Simulation summary

Task: estimate the DFT-HSE06 result for a neutral Cl vacancy (V_Cl) (site 2 of 2) in CaInCl3 in Cmcm, No. 63 (30 atoms/cell).
Answer: calculated width of the largest electronic gap close to EF 2.558 eV, calculated highest occupied to lowest unoccupied eigenvalue gap 1.073 eV, M_tot per cell 1 μB and max. atomic spin moment ms 0.103 μB

Q: What does DFT-PBEsol give for the (001) facet of Rb2CdO2 in Pbcn, No. 60 (film 9.4 angstroms in thickness)?
A: The γ_surf is 0.37 J/m².

Q: What does DFT-PBEsol give for the (010) facet of Sc3AsTe3 in P21/m, No. 11 (film 7.9 angstroms in thickness)?
A: The γ_surf is 0.78 J/m².

Q: What does DFT-HSE06 give for the (111) facet of vacancy-ordered double perovskite rubidium hexaiodopalladate (film 12.8 angstroms in thickness)?
A: The valence band maximum below the vacuum level is 6.09 eV.

Task: estimate the rVV10 result for PdTeO3 in P21/m, No. 11.
Answer: bulk modulus 44 GPa

Task: estimate the DFT-PBEsol result for the (10-10) surface of Mg3Ir2CuIn3 in P-62m (6.6 Å film).
Answer: WF 4.09 eV

Q: What does DFT-PBEsol give for a Cd atom occupying an Al lattice site (Cd_Al) in CTAS (Ca3Al3Si2TaO14) (substitution level 1/9)?
A: The M_tot per cell is 1 μB and the max. atomic spin moment ms is 0.188 μB.

Task: estimate the DFT-PBEsol result for the (100) facet of HfNiGe2 in P4/nmm, No. 129 (film 7.6 angstroms in thickness).
Answer: average nearest-neighbour interatomic distance 2.486 Å, separation of the film's two opposite outermost atomic planes 6.059 Å and smallest interatomic separation 2.295 Å

Task: estimate the DFT-r2SCAN result for MnFe2Pd3Ni3 in R32, No. 155.
Answer: cell volume per atom 12.9 Å^3/atom

Task: estimate the DFT-r2SCAN result for Sc4Mo4B5C in P1, No. 1.
Answer: density of states within about 0.4 eV of the Fermi energy 0.444 states/eV per atom and energy relative to the composition-weighted average of Sc2Mo2C3 and Sc2Mo2B3 in their C2/m forms 11.12 meV/atom

Q: What does DFT-r2SCAN give for the (100) facet of YAuCuSi2 in I-4m2, No. 119 (film 12.1 angstroms in thickness)?
A: The average nearest-neighbour interatomic distance is 2.516 Å, the separation of the film's two opposite outermost atomic planes is 10.59 Å and the smallest interatomic separation is 2.307 Å.

Task: estimate the SevenNet-0 (machine-learned potential) result for a neutral Y vacancy in La3YSb4 in Cmmm (32-atom cell, from the pure elements).
Answer: defect formation enthalpy ΔHf 3.91 eV

Task: estimate the DFT-r2SCAN result for the (010) surface of Ca2GaAl2 in C2/m (6.7 Å film).
Answer: density of states within about 0.2 eV of the Fermi energy 0.438 states/eV per atom

Q: What does DFT-PBEsol give for Ti2CoCu in P4mm, No. 99?
A: The density of states within about 0.4 eV of the Fermi energy is 0.951 states/eV per atom, the degree of spin polarisation around EF is -13.75 % and the max. atomic spin moment ms is 1.142 μB.

Q: What does HISS give for the (100) surface of IrZn8 in I4/mmm (16.3 Å film)?
A: The density of states within about 0.2 eV of the Fermi energy is 0.258 states/eV per atom.

Q: What does DFT-r2SCAN give for a Ta atom occupying a Ti lattice site (Ta_Ti) in TiV3In2C2 in P3m1, No. 156 (substitution level 1/4)?
A: The density of states within about 0.4 eV of the Fermi energy is 0.595 states/eV per atom.

Q: What does HSE06+D3(BJ) give for a sheet of V3S2 in I4/mmm (3 layers)?
A: The WF is 4.28 eV.

Task: estimate the PBEsol+DMFT result for ordered Ta0.5Nb0.5C in R3m, No. 160.
Answer: maximum PM-phase persistent d-shell moment 0.000 μB and instantaneous d-shell moment (maximum over sites) 1.660 μB

Task: estimate the WC result for a Ge atom occupying an As lattice site (Ge_As) in LiSeAsS in Cm, No. 8 (substitution level 1/8) (remark: doubtful: it includes the strain energy of another functional's geometry).
Answer: energy of substitution -0.06 eV

Q: What does DFT-HSE06 give for a neutral P vacancy (site 2 of 4) in In2PAs in Cm (32-atom cell, from the pure elements) (remark: doubtful: it includes the strain energy of another functional's geometry)?
A: The defect formation enthalpy ΔHf is 2.88 eV.

Q: What does DFT-r2SCAN give for a Pb atom occupying a vanadium lattice site (Pb_V) (site 2 of 2) in Ta2Nb2V3C7 in R-3m, No. 166 (Pb doping level: 11.1%)?
A: The density of states within about 0.4 eV of the Fermi energy is 0.432 states/eV per atom.

Q: What does DFT-PBEsol give for a Si atom occupying a Ge lattice site (Si_Ge) in hafnium germanate in I41/amd, No. 141 (substitution level 1/8)?
A: The calculated width of the largest electronic gap close to EF is 4.279 eV and the calculated highest occupied to lowest unoccupied eigenvalue gap is 4.279 eV.

Q: What does optPBE-vdW give for MnCu2Ga in P4/mmm, No. 123?
A: The density of states within about 0.4 eV of the Fermi energy is 0.474 states/eV per atom and the max. atomic spin moment ms is 2.972 μB.

Q: What does vdW-DF2 give for the (110) facet of Cs3Au2Br in P4/mmm, No. 123 (film 8.9 angstroms in thickness)?
A: The valence band maximum below the vacuum level is 4.55 eV.